a-In–Ga–Zn–O with cation ratio In:Ga:Zn = 1:1:2, O atom (bonded to 1 Ga and 3 Zn; 3.74 Å from the defect) at interstitial H (charge +1; as a hydroxyl; nearest metals Zn at 2.5 Å, Zn at 2.6 Å, In at 2.7 Å, In at 2.8 Å and Ga at 2.9 Å) / HSE06 on r2SCAN geometries (remark: such values missed their lab check; a learned potential made the glass; includes a lasting rearrangement of the glass) / quadrupole coupling C_Q of ¹⁷O -2.80 MHz
a-In–Ga–Zn–O with cation ratio In:Ga:Zn = 3:1:1, In atom (bonded to 6 O; 2.78 Å from the defect) at interstitial H (charge -1; as a hydroxyl; nearest metals In at 2.5 Å, In at 2.6 Å, In at 2.7 Å, Zn at 2.8 Å and In at 2.8 Å) / r2SCAN (remark: not checked against measurements; a learned potential made the glass; metals trap two of the electrons, and in HSE06 such forms are almost never as stable as charge +1; includes a lasting rearrangement of the glass; without the cell's charged background, about 0.2 eV higher per unit of positive charge; with the core hole its sign may differ) / initial-state In 1s binding-energy shift (relative to its element's mean in the defect-free film) -0.12 eV / initial-state In 1s binding-energy shift (relative to the same atom without the defect) -0.07 eV
amorphous SiO2 surface with an OH density of 4.1 nm⁻², full inhibitor layer of pivalic acid (bound by tBuCOOH + OH* → C5H9O2* + H2O), 1.45 nm² cell, 2.8 molecules per nm² / r2SCAN+rVV10 (remark: one patch of a glass that a learned potential made; the slab has a lower form) / diameter of the widest opening once the most weakly held molecule is removed 5.6 Å / fraction of the surface covered by the molecules' van der Waals spheres 0.78 / diameter of the widest opening 2.5 Å / mean height of the molecules' top atoms above the surface 3.9 Å
tetragonal tungsten disilicide (No. 139), copper on the tungsten site (Cu_W) / RPBE + defect scattering theory (remark: not checked against measurements; only the initial slope, as a whole at.% may add far less) / residual resistivity in the dilute limit (averaged over directions) 81.5 μΩ cm per at.%
cubic calcium fluoride (No. 225), fluorite-type structure, in shear on (001) along [100], other stresses relaxed / r2SCAN / strain energy (at 21% shear strain) 64.9 meV/atom
bare CoSi2(111), ending in a Si-Co-Si trilayer, N atom (bonded to 2 C and Si) of intact adsorbed SiH(NMe2)3, coverage 0.91 per nm² / r2SCAN ΔSCF on r2SCAN+rVV10 geometries (remark: its lab check passed, but had no case like this; at best metastable, as a reacted form is lower; the hole is probably overscreened in this small cell; a charge-transfer final state, so the main line may lie higher) / core-level N 1s binding energy (from the Fermi level, calibrated to one measured line) 400.03 eV
bare W(110), reaction [C2H3O2]* + Hf(NO3)4 → NO3* + [C2H3O2]Hf(NO3)3* at a full inhibitor layer of acetic acid (bound by AcOH → C2H3O2* + ½ H2; 7.4 per nm²), 1.48 nm² cell, gas at 10 Pa / transition-state theory on optB88-vdW//r2SCAN+rVV10 (remark: not checked against measurements; from a constrained structure, not a true saddle; the adsorbed precursor is ionized, so this holds only at about one per cell; the final products' energy is unknown; with estimated vibrations) / log10 of the net rate per site in s⁻¹, ignoring competing reactions (150 °C) -42.9 / log10 of the net rate per site in s⁻¹, ignoring competing reactions (250 °C) -35.2 / log10 of the net rate per site in s⁻¹, ignoring competing reactions (350 °C) -30.0
InGaZnO4 (amorphous, quench rate = 270 K/ps), Ga atom (neighbours O at 1.78, 1.89, 2.00 and 2.02 Å; nearest metal Ga at 2.83 Å; 1.67 Å from the defect) at an O vacancy (charge +1; the missing O was bonded to 1 In and 2 Ga; nearest metals Ga at 1.5 Å, Ga at 1.7 Å, In at 2.4 Å, In at 3.4 Å and In at 3.7 Å) / HSE06 on r2SCAN geometries (remark: a learned potential made the glass; this form is never the stable one in HSE06) / net s spin on the atom (in its PAW sphere) 0.040 electrons / net p spin on the atom (in its PAW sphere) 0.054 electrons / net d spin on the atom (in its PAW sphere) 0.015 electrons